DD-PBE0 on HSE06 geometries gives a complex of a La atom occupying a Zr lattice site and a Ta atom occupying a Hf lattice site in ordered Hf0.5Zr0.5O2 (Pc) (spin-1/2 center of approximate C1 symmetry in the +1 charge state, polar o-phase, Hf and Zr ordered on alternate (001) planes) (remark: a lower, rearranged state exists) a total hafnium spin population of 0.00 electrons, a total lanthanum spin population of 0.03 electrons, a total oxygen spin population of 0.99 electrons, a total tantalum spin population of 0.00 electrons and a total zirconium spin population of -0.02 electrons. r²SCAN on HSE06 geometries predicts that a Ti atom occupying a Hf lattice site in ferroelectric orthorhombic HfO2 (net charge +2, spin quantum number 1, approx. C1 local symmetry) (remark: a lower, rearranged state exists; the electron may be partly the host's own) has a total hafnium spin population of -0.05 electrons, a total oxygen spin population of 2.10 electrons and a total titanium spin population of -0.05 electrons. DD-PBE0 on HSE06 geometries gives Mn on Hf's site in HfSiO4 (I41/amd) (charge 0, spin 3/2, about C2v symmetry) a total hafnium spin population of 0.01 electrons, a total manganese spin population of 3.16 electrons, a total oxygen spin population of -0.18 electrons and a total silicon spin population of 0.01 electrons.